Ge2SiSn (space group Pmm2), at p = 1.5 GPa; DFT (r2SCAN); maximum distance from Si to its first-shell neighbors 2.560 Å; volume change -2.106 %
AlB3GaN5 (space group R3m); DFT (r2SCAN); theoretical smallest direct gap 3.932 eV
CrRuTaV (space group P4mm); mBEEF; V/N 14 Å³ per atom
Au3Cu3Hf3TiZr2 (space group Cmm2); DFT (r2SCAN); V/N 18 Å³ per atom
GeSn (space group P6_3mc); GFN1-xTB (tight binding); alloy formation energy referenced to the P63/mmc phases of germanium and tin -191.6 meV per atom
CaF2-type CoSi2, +2% equibiaxial strain in (111), other strain components zero; DFT (r2SCAN); phonon resistivity ρph perpendicular to c at T = 300 K 10.49 uOhm cm; c-axis resistivity due to electron-phonon scattering at 300 K 10.40 uOhm cm; total EPC strength λ 0.423; average distance an electron travels between collisions at 300 K 9.731 nm; vs measured: unstrained CoSi2 (Fm-3m): resistivity 15 μΩ cm (single crystal, 298 K, high residual resistivity from defects); unstrained CoSi2 (fluorite, Fm-3m): resistivity 15 μΩ cm (298 K, approximate)
Pt2PdCu3 (space group P4/mmm); HISS; V/N 14 Å³ per atom
TiRh3 (space group Pm-3m), +3% uniaxial strain along [111], other dimensions held; BEEF-vdW; lowest optical phonon frequency at Γ (imaginary shown as negative) 134.5 1/cm